Calculated properties

Q: What does ωB97M-V/SMD//B3LYP-D4 give for the aqueous cleavage of the In-O bond of In(OH)2(H2O)-OSi(OH)3 (a cluster model of a silicate of In) by OH⁻ (3 further explicit waters, etchant at 1 mol/L, hydrolysis) (remark: this method missed its lab check; the metal has fewer neighbors than in many solids, so may react far more easily than its film; the metal may hold too few waters; ωB97M-V's barriers on metals are below measured ones; forms with a further bridge, which can be much lower, were left out)?
A: The contribution of the gas-phase electronic energy to Δ‡G at T = 25 °C is 30.6 kJ/mol, the ΔΔG‡_solv (continuum model, 25 °C) is 0.7 kJ/mol, the contribution of the zero-point energy change to the free energy of activation at 25 °C is -5.8 kJ/mol, the thermal enthalpy component of the free energy barrier at 25 °C is -0.2 kJ/mol and the activation entropy term −TΔS‡ at 25 °C is -1.0 kJ/mol.

Q: What does ωB97M-V/SMD//B3LYP-D4 give for the aqueous cleavage of the Si-O bond of Si(OH)-O at a corner of the cage Si4O6, whose other corners bear H (a cluster model of SiO2) by OH⁻ (3 added explicit waters, c(etchant) = 1 mol/L, along the associative path) (remark: this method missed its lab check)?
A: The contribution of the gas-phase electronic energy to Δ‡G at T = 25 °C is 56.4 kJ/mol, the ΔΔG‡_solv (continuum model, 25 °C) is 10.3 kJ/mol, the contribution of the zero-point energy change to the free energy of activation at 25 °C is -6.3 kJ/mol, the thermal enthalpy component of the free energy barrier at 25 °C is -3.9 kJ/mol and the activation entropy term −TΔS‡ at 25 °C is 8.3 kJ/mol.

Task: estimate the ωB97M-V/SMD//B3LYP-D4 result for the cleavage of the Ta–O bond by HBr in water for the TaO(OH)2-OTaO(OH)2 cluster model of Ta2O5 (via initial addition of the incoming ligand to the metal, 1 M etchant as a preformed complex, 3 added explicit waters) (remark: this method missed its lab check; the metal has fewer neighbors than in many solids, so may react far more easily than its film; the metal may hold too few waters; ωB97M-V's barriers on metals are below measured ones; forms with a further bridge, which can be much lower, were left out).
Answer: contribution of the gas-phase electronic energy to Δ‡G at T = 25 °C 95.7 kJ/mol, ΔΔG‡_solv (continuum model, 25 °C) -39.7 kJ/mol, contribution of the zero-point energy change to the free energy of activation at 25 °C 1.8 kJ/mol, thermal enthalpy component of the free energy barrier at 25 °C -3.4 kJ/mol and activation entropy term −TΔS‡ at 25 °C 6.4 kJ/mol

Task: estimate the ωB97M-V/SMD//B3LYP-D4 result for the aqueous cleavage of the Si-O bond of Si(OSiH3)2(CH3)-OSiH3 (a cluster model of a low-k organosilicate) by HF2⁻ (3 further explicit waters, etchant at 1 mol/L, associative path) (remark: this method missed its lab check).
Answer: contribution of the gas-phase electronic energy to Δ‡G at T = 25 °C -58.8 kJ/mol, ΔΔG‡_solv (continuum model, 25 °C) 51.4 kJ/mol, contribution of the zero-point energy change to the free energy of activation at 25 °C 10.0 kJ/mol, thermal enthalpy component of the free energy barrier at 25 °C -1.1 kJ/mol and activation entropy term −TΔS‡ at 25 °C 60.0 kJ/mol

Task: estimate the ωB97M-V/SMD//B3LYP-D4 result for the wet-etch step in which aqueous OH⁻ cleaves the SiC or SiCO model cluster Si(OH)F2-CH2SiH3 at the Si-C bond (3 added explicit waters, c(etchant) = 1 mol/L, along the associative path) (remark: this method missed its lab check).
Answer: contribution of the gas-phase electronic energy to Δ‡G at T = 25 °C 128.0 kJ/mol, ΔΔG‡_solv (continuum model, 25 °C) 15.1 kJ/mol, contribution of the zero-point energy change to the free energy of activation at 25 °C -13.8 kJ/mol, thermal enthalpy component of the free energy barrier at 25 °C 0.7 kJ/mol and activation entropy term −TΔS‡ at 25 °C -2.4 kJ/mol

Q: What does ωB97M-V/SMD//B3LYP-D4 give for NH2OH-induced Si-O bond rupture in the Si(OSiH3)3-OH cluster model of SiO2 in aqueous media with the reagent's O as the donor atom (3 added explicit waters, c(etchant) = 1 mol/L, along the associative path) (remark: this method missed its lab check)?
A: The contribution of the gas-phase electronic energy to Δ‡G at T = 25 °C is -4.9 kJ/mol, the ΔΔG‡_solv (continuum model, 25 °C) is 10.9 kJ/mol, the contribution of the zero-point energy change to the free energy of activation at 25 °C is 10.0 kJ/mol, the thermal enthalpy component of the free energy barrier at 25 °C is -2.7 kJ/mol and the activation entropy term −TΔS‡ at 25 °C is 63.7 kJ/mol.

Q: What does ωB97M-V/SMD//B3LYP-D4 give for the reaction Si(OH)3-OSn(OH)3 + H2O (aqueous Si–O cleavage, Sn silicate cluster model) (microsolvated by 3 additional waters, in pure water, associative channel) (remark: this method missed its lab check; the metal has fewer neighbors than in many solids, so may react far more easily than its film; the metal may hold too few waters; forms with a further bridge, which can be much lower, were left out)?
A: The contribution of the gas-phase electronic energy to Δ‡G at T = 25 °C is 72.2 kJ/mol, the ΔΔG‡_solv (continuum model, 25 °C) is -4.5 kJ/mol, the contribution of the zero-point energy change to the free energy of activation at 25 °C is -6.2 kJ/mol, the thermal enthalpy component of the free energy barrier at 25 °C is -3.4 kJ/mol and the activation entropy term −TΔS‡ at 25 °C is 6.8 kJ/mol.

Task: estimate the ωB97M-V/SMD//B3LYP-D4 result for the HF-mediated splitting of the Zr–O bond in the Zr(OH)3-OSi(OH)3 cluster model of zirconium silicate in aqueous media (3 additional explicit H₂O, etchant at 1 mol L⁻¹, path starting with binding of the new group at the metal center) (remark: this method missed its lab check; the metal has fewer neighbors than in many solids, so may react far more easily than its film; the metal may hold too few waters; ωB97M-V's barriers on metals are below measured ones; forms with a further bridge, which can be much lower, were left out).
Answer: contribution of the gas-phase electronic energy to Δ‡G at T = 25 °C 73.9 kJ/mol, ΔΔG‡_solv (continuum model, 25 °C) -18.6 kJ/mol, contribution of the zero-point energy change to the free energy of activation at 25 °C -2.1 kJ/mol, thermal enthalpy component of the free energy barrier at 25 °C -3.2 kJ/mol and activation entropy term −TΔS‡ at 25 °C 6.3 kJ/mol

Q: What does ωB97M-V/SMD//B3LYP-D4 give for Si–Cl bond cleavage in Si(OH)3-Cl by H2O in aqueous solution (microsolvated by 3 additional waters, in pure water, associative channel) (remark: this method missed its lab check)?
A: The contribution of the gas-phase electronic energy to Δ‡G at T = 25 °C is -0.1 kJ/mol, the ΔΔG‡_solv (continuum model, 25 °C) is -17.3 kJ/mol, the contribution of the zero-point energy change to the free energy of activation at 25 °C is 11.3 kJ/mol, the thermal enthalpy component of the free energy barrier at 25 °C is -1.9 kJ/mol and the activation entropy term −TΔS‡ at 25 °C is 47.2 kJ/mol.

Q: What does ωB97M-V/SMD//B3LYP-D4 give for the aqueous oxidation of the Ge-H bond of GeH(GeH3)2-H (a cluster model of germanium) by H2O2 with HCl (one-step oxidation by 1 molar preassociated etchant with 3 added explicit waters) (remark: this method missed its lab check; B3LYP-D4 and ωB97M-V disagree, so the saddle may be misplaced; ωB97M-V's barriers for Ge and SiGe are far above those from measured etch rates)?
A: The contribution of the gas-phase electronic energy to Δ‡G at T = 25 °C is 70.5 kJ/mol, the ΔΔG‡_solv (continuum model, 25 °C) is 12.6 kJ/mol, the contribution of the zero-point energy change to the free energy of activation at 25 °C is -6.1 kJ/mol, the thermal enthalpy component of the free energy barrier at 25 °C is 3.2 kJ/mol and the activation entropy term −TΔS‡ at 25 °C is 46.1 kJ/mol.

Q: What does ωB97M-V/SMD//B3LYP-D4 give for the rupture of the Si–O bond of the HSQ model compound SiH3–OSiH3 by the F⁻ anion in aqueous media (3 added explicit waters, c(etchant) = 1 mol/L, along the associative path) (remark: this method missed its lab check; rough, as its top isn't a saddle)?
A: The contribution of the gas-phase electronic energy to Δ‡G at T = 25 °C is -50.3 kJ/mol, the ΔΔG‡_solv (continuum model, 25 °C) is 56.5 kJ/mol, the contribution of the zero-point energy change to the free energy of activation at 25 °C is 7.3 kJ/mol, the thermal enthalpy component of the free energy barrier at 25 °C is -3.1 kJ/mol and the activation entropy term −TΔS‡ at 25 °C is 57.7 kJ/mol.

Task: estimate the ωB97M-V/SMD//B3LYP-D4 result for the NH3-promoted aqueous-phase hydrolysis of the Si-O linkage in the Si(OH)2F-OSi(OH)3 cluster representing SiO2 (3 added explicit waters, c(etchant) = 1 mol/L, along the associative path) (remark: this method missed its lab check).
Answer: contribution of the gas-phase electronic energy to Δ‡G at T = 25 °C 17.7 kJ/mol, ΔΔG‡_solv (continuum model, 25 °C) 23.0 kJ/mol, contribution of the zero-point energy change to the free energy of activation at 25 °C -8.8 kJ/mol, thermal enthalpy component of the free energy barrier at 25 °C -6.3 kJ/mol and activation entropy term −TΔS‡ at 25 °C 16.5 kJ/mol

Task: estimate the ωB97M-V/SMD//B3LYP-D4 result for the oxidative reaction of H2O2 with the Ge–H bond of GeH2(SiH3)–H (a molecular model of SiGe) in aqueous medium (3 extra explicit waters, c(etchant) = 1 mol/L, oxidation in one step) (remark: this method missed its lab check; B3LYP-D4 and ωB97M-V disagree, so the saddle may be misplaced; probably too high, as this functional overestimates saddles with a long O-O bond; ωB97M-V's barriers for Ge and SiGe are far above those from measured etch rates).
Answer: contribution of the gas-phase electronic energy to Δ‡G at T = 25 °C 96.4 kJ/mol, ΔΔG‡_solv (continuum model, 25 °C) 34.7 kJ/mol, contribution of the zero-point energy change to the free energy of activation at 25 °C -7.4 kJ/mol, thermal enthalpy component of the free energy barrier at 25 °C 1.4 kJ/mol and activation entropy term −TΔS‡ at 25 °C 43.7 kJ/mol

Task: estimate the ωB97M-V/SMD//B3LYP-D4 result for the H2SO4-promoted aqueous-phase hydrolysis of the Si-O linkage in the SiF3-OSiH3 cluster representing SiO2 (associative mechanism, 3 additional explicit waters, preformed etchant complex at 1 mol/L) (remark: this method missed its lab check).
Answer: contribution of the gas-phase electronic energy to Δ‡G at T = 25 °C 2.6 kJ/mol, ΔΔG‡_solv (continuum model, 25 °C) -13.3 kJ/mol, contribution of the zero-point energy change to the free energy of activation at 25 °C -0.5 kJ/mol, thermal enthalpy component of the free energy barrier at 25 °C -2.5 kJ/mol and activation entropy term −TΔS‡ at 25 °C 59.5 kJ/mol

Q: What does ωB97M-V/SMD//B3LYP-D4 give for the cleavage of the Ti–O bond by HCl in water for the Ti(OH)3-OTi(OH)3 cluster model of TiO2 (via initial addition of the incoming ligand to the metal, 1 M etchant as a preformed complex, 3 added explicit waters) (remark: this method missed its lab check; the metal has fewer neighbors than in many solids, so may react far more easily than its film; the metal may hold too few waters; ωB97M-V's barriers on metals are below measured ones; forms with a further bridge, which can be much lower, were left out)?
A: The contribution of the gas-phase electronic energy to Δ‡G at T = 25 °C is 42.9 kJ/mol, the ΔΔG‡_solv (continuum model, 25 °C) is 19.0 kJ/mol, the contribution of the zero-point energy change to the free energy of activation at 25 °C is -8.3 kJ/mol, the thermal enthalpy component of the free energy barrier at 25 °C is 0.7 kJ/mol and the activation entropy term −TΔS‡ at 25 °C is -2.5 kJ/mol.

Task: estimate the ωB97M-V/SMD//B3LYP-D4 result for F⁻ attack on a SiH2(OH)-Ge(SiH3)3 cluster representing SiGe with Si–Ge bond rupture in aqueous medium (3 added explicit waters, c(etchant) = 1 mol/L, along the associative path) (remark: this method missed its lab check; ωB97M-V's barriers for Ge and SiGe are far above those from measured etch rates).
Answer: contribution of the gas-phase electronic energy to Δ‡G at T = 25 °C -123.0 kJ/mol, ΔΔG‡_solv (continuum model, 25 °C) 95.1 kJ/mol, contribution of the zero-point energy change to the free energy of activation at 25 °C 11.8 kJ/mol, thermal enthalpy component of the free energy barrier at 25 °C -2.7 kJ/mol and activation entropy term −TΔS‡ at 25 °C 62.7 kJ/mol

Task: estimate the ωB97M-V/SMD//B3LYP-D4 result for the aqueous cleavage of the Si-N bond of Si(SiH3)(NH2)2-NHSiH3 (a cluster model of silicon-rich nitride) by HF2⁻ (3 added explicit waters, c(etchant) = 1 mol/L, along the associative path) (remark: this method missed its lab check; probably overstates the barrier, as another protonated group would leave first; ωB97M-V's Si-N barriers are far below those from measured etch rates).
Answer: contribution of the gas-phase electronic energy to Δ‡G at T = 25 °C 32.7 kJ/mol, ΔΔG‡_solv (continuum model, 25 °C) 33.8 kJ/mol, contribution of the zero-point energy change to the free energy of activation at 25 °C -4.8 kJ/mol, thermal enthalpy component of the free energy barrier at 25 °C -4.5 kJ/mol and activation entropy term −TΔS‡ at 25 °C 10.6 kJ/mol

Task: estimate the ωB97M-V/SMD//B3LYP-D4 result for hydrolytic cleavage of the silicon–tin bond of the SiGeSn model compound SiF3-SnH3 by H2O in an aqueous medium (microsolvated by 3 additional waters, in pure water, associative channel) (remark: this method missed its lab check).
Answer: contribution of the gas-phase electronic energy to Δ‡G at T = 25 °C 84.9 kJ/mol, ΔΔG‡_solv (continuum model, 25 °C) -80.2 kJ/mol, contribution of the zero-point energy change to the free energy of activation at 25 °C 3.6 kJ/mol, thermal enthalpy component of the free energy barrier at 25 °C -2.3 kJ/mol and activation entropy term −TΔS‡ at 25 °C 49.2 kJ/mol

Q: What does ωB97M-V/SMD//B3LYP-D4 give for the aqueous cleavage of the Ge-F bond of [GeF5-F]²⁻ by water (helped by HF) (1 M etchant, +3 explicit H2O, dissociative route) (remark: this method missed its lab check; continuum solvation is poor at so high a charge)?
A: The contribution of the gas-phase electronic energy to Δ‡G at T = 25 °C is -233.4 kJ/mol, the ΔΔG‡_solv (continuum model, 25 °C) is 264.5 kJ/mol, the contribution of the zero-point energy change to the free energy of activation at 25 °C is 2.6 kJ/mol, the thermal enthalpy component of the free energy barrier at 25 °C is 2.9 kJ/mol and the activation entropy term −TΔS‡ at 25 °C is 45.9 kJ/mol.

Q: What does ωB97M-V/SMD//B3LYP-D4 give for the aqueous cleavage of the Si-O bond of Si(OH)F2-OSiH3 (a cluster model of SiO2) by NH3 (3 further explicit waters, etchant at 1 mol/L, associative path) (remark: this method missed its lab check)?
A: The contribution of the gas-phase electronic energy to Δ‡G at T = 25 °C is 58.1 kJ/mol, the ΔΔG‡_solv (continuum model, 25 °C) is 18.5 kJ/mol, the contribution of the zero-point energy change to the free energy of activation at 25 °C is -8.9 kJ/mol, the thermal enthalpy component of the free energy barrier at 25 °C is -6.3 kJ/mol and the activation entropy term −TΔS‡ at 25 °C is 16.5 kJ/mol.

Task: estimate the ωB97M-V/SMD//B3LYP-D4 result for aqueous acid attack by H3O⁺ on cluster-modeled low-k organosilicate (Si(CH3)2(OH)-OSiH3) with hydrolytic Si-O bond rupture (3 added explicit waters, c(etchant) = 1 mol/L, along the associative path) (remark: this method missed its lab check; probably too high, as the hydronium must stay beside the bond).
Answer: contribution of the gas-phase electronic energy to Δ‡G at T = 25 °C -25.0 kJ/mol, ΔΔG‡_solv (continuum model, 25 °C) 55.2 kJ/mol, contribution of the zero-point energy change to the free energy of activation at 25 °C 11.6 kJ/mol, thermal enthalpy component of the free energy barrier at 25 °C -4.8 kJ/mol and activation entropy term −TΔS‡ at 25 °C 63.2 kJ/mol

Task: estimate the ωB97M-V/SMD//B3LYP-D4 result for the aqueous cleavage of the Ge-H bond of Ge(SiH3)2(OH)-H (a cluster model of SiGe) by F⁻ (3 further explicit waters, etchant at 1 mol/L, associative path) (remark: this method missed its lab check; ωB97M-V's barriers for Ge and SiGe are far above those from measured etch rates).
Answer: contribution of the gas-phase electronic energy to Δ‡G at T = 25 °C 10.6 kJ/mol, ΔΔG‡_solv (continuum model, 25 °C) 75.6 kJ/mol, contribution of the zero-point energy change to the free energy of activation at 25 °C -1.3 kJ/mol, thermal enthalpy component of the free energy barrier at 25 °C -4.3 kJ/mol and activation entropy term −TΔS‡ at 25 °C 64.5 kJ/mol

Task: estimate the ωB97M-V/SMD//B3LYP-D4 result for the splitting of the silicon–hydrogen bond of Si(GeH3)(SiH3)2–H (a cluster mimicking SiGe) by HF dissolved in water (3 added explicit waters, c(etchant) = 1 mol/L, along the associative path) (remark: this method missed its lab check).
Answer: contribution of the gas-phase electronic energy to Δ‡G at T = 25 °C 83.0 kJ/mol, ΔΔG‡_solv (continuum model, 25 °C) -35.9 kJ/mol, contribution of the zero-point energy change to the free energy of activation at 25 °C -5.9 kJ/mol, thermal enthalpy component of the free energy barrier at 25 °C 2.4 kJ/mol and activation entropy term −TΔS‡ at 25 °C 46.5 kJ/mol

Q: What does ωB97M-V/SMD//B3LYP-D4 give for Ge–Si scission in SiGe by F⁻(aq) with NH4⁺(aq) (cluster model: Ge(SiH3)(OH)2-SiH3) (associative mechanism, 3 additional explicit waters, preformed etchant complex at 1 mol/L) (remark: this method missed its lab check; ωB97M-V's barriers for Ge and SiGe are far above those from measured etch rates)?
A: The contribution of the gas-phase electronic energy to Δ‡G at T = 25 °C is 35.1 kJ/mol, the ΔΔG‡_solv (continuum model, 25 °C) is 55.2 kJ/mol, the contribution of the zero-point energy change to the free energy of activation at 25 °C is -9.1 kJ/mol, the thermal enthalpy component of the free energy barrier at 25 °C is -1.6 kJ/mol and the activation entropy term −TΔS‡ at 25 °C is 56.2 kJ/mol.